Calculations on neutral cobalt on the vanadium site (next to 8 Co and 4 V) in Co5 V3 (Cmmm) (supercell size: 32 atoms, chemical potential limit: V-rich) with DFT-PBEsol yield a ΔEf of -0.01 eV.

With DFT-r2SCAN, we obtain for a neutral indium monovacancy (6-fold site) in In4 Mg1 Se8 Sn1 (R3m) (supercell size: 28 atoms, reference: pure elements) a ΔEf of 1.62 eV.

Calculations on a neutral oxygen monovacancy (site 1 of 2) in F1 O2 Ta1 (Imma) (supercell size: 32 atoms, reference: pure elements) with DFT-r2SCAN yield a ΔEf of 6.35 eV.

With r2SCAN+D3(BJ), we obtain for a neutral Sr vacancy (site 1 of 2) in SrAs (P-6m2) (32-atom cell, As-rich) a ΔEf of 2.00 eV.

Calculations on a neutral sulfur monovacancy (site 5 of 8) in Mo2 S8 Ta1 W1 (Pm) (supercell size: 24 atoms, reference: pure elements) with PET-OMAD-S (machine-learned potential) (remark: doubtful: it includes the strain energy of another functional's geometry) yield a ΔEf of 3.30 eV.

Calculations on a neutral lutetium monovacancy in Lu1 Nb1 O8 Si2 (I-4) (supercell size: 60 atoms, reference: pure elements) with DFT-HSE06 yield a ΔEf of 16.41 eV.

Calculations on neutral copper on the arsenic site (3-fold site) in As4 Cu2 Sr3 Zn2 (P-3m1) (supercell size: 33 atoms, reference: pure elements) with SCAN+rVV10 (remark: doubtful: it includes the strain energy of another functional's geometry) yield a ΔEf of 3.54 eV.

With DFT-HSE06, we obtain for a neutral helium interstitial in As4 Ni4 Ti3 (I-42m) (supercell size: 33 atoms, reference: pure elements) (remark: doubtful: it includes the strain energy of another functional's geometry) a ΔEf of 0.94 eV.

With DFT-HSE06, we obtain for a neutral carbon interstitial in C5 Hf1 Zr4 (I4/mmm) (supercell size: 50 atoms, reference: pure elements) (remark: doubtful: it includes the strain energy of another functional's geometry) a ΔEf of 3.91 eV.

Calculations on a neutral gold monovacancy (site 2 of 6) in Ag1 Au12 In3 (Amm2) (supercell size: 32 atoms, reference: pure elements) with vdW-DF3-opt2 (remark: doubtful: it includes the strain energy of another functional's geometry) yield a ΔEf of 0.50 eV.

With SevenNet-0 (machine-learned potential), we obtain for a neutral Ga-on-Ru antisite in TaMnRuGa (F-43m) (32-atom cell, from the pure elements) a ΔEf of 1.30 eV.

Calculations on a neutral sulfur interstitial in Ge1 K1 La1 S4 (P2_1) (supercell size: 28 atoms, reference: pure elements) with DFT-r2SCAN yield a ΔEf of 0.66 eV.

With DFT-HSE06, we obtain for a neutral Cr-on-Se antisite in CrAsSe (Pca21) (24-atom cell, from the pure elements) (remark: doubtful: it includes the strain energy of another functional's geometry) a ΔEf of 4.07 eV.

With DFT-PBEsol, we obtain for a neutral La vacancy in LaNiO3 (Imma) (40-atom cell, from the pure elements) (remark: doubtful) a ΔEf of 10.09 eV.

Calculations on a neutral zinc monovacancy (next to 8 Ti and 6 Zn) in Hf1 Ti2 Zn3 (P4/mmm) (supercell size: 24 atoms, reference: pure elements) with r2SCAN+SOC yield a ΔEf of 2.07 eV.

Calculations on a neutral Cu vacancy in PdCu2In (P4/mmm) (32-atom cell, from the pure elements) with DFT-r2SCAN yield a ΔEf of 0.41 eV.

Calculations on a neutral silver monovacancy in Ag1 Cu2 Se4 V1 (P-42m) (supercell size: 32 atoms, reference: pure elements) with r2SCAN+rVV10 yield a ΔEf of 0.65 eV.

Calculations on a neutral S vacancy (site 2 of 3) in a sheet of V2Sn2S3Se5 (36-atom cell, from the pure elements) with DFT-r2SCAN yield a ΔEf of -0.56 eV.

Calculations on a neutral hydrogen interstitial in Au2 Cs2 S4 Sn1 (Fddd) (supercell size: 36 atoms, reference: pure elements) with DFT-PBEsol (remark: doubtful: it relaxed to a cell whose proportions differ from the given one's by over 8%) yield a ΔEf of 0.86 eV.

With PET-OMat-S (machine-learned potential), we obtain for a neutral Al-on-Ga antisite (site 4 of 4) in Ga2Al2AsSb3 (Cm) (48-atom cell, from the pure elements) a ΔEf of -0.01 eV.

Calculations on a neutral zinc monovacancy (5-fold site) in Al1 La2 Pt4 Zn3 (P-4m2) (supercell size: 30 atoms, reference: pure elements) with PET-OMat-S (machine-learned potential) yield a ΔEf of 0.99 eV.

Calculations on a neutral oxygen monovacancy in Be1 O1 (P6_3/m) (supercell size: 36 atoms, chemical potential limit: Be-rich) with DFT-r2SCAN yield a ΔEf of 1.87 eV.

Calculations on a neutral silicon monovacancy (site 8 of 8) in C1 Si8 Sn1 (P1) (supercell size: 30 atoms, reference: pure elements) with DFT-HSE06 (remark: doubtful: it includes the strain energy of another functional's geometry) yield a ΔEf of 4.26 eV.

With DFT-r2SCAN, we obtain for a neutral Se-on-Ag antisite in Rb2ThAg2Se4 (C2/m) (27-atom cell, from the pure elements) a ΔEf of 1.26 eV.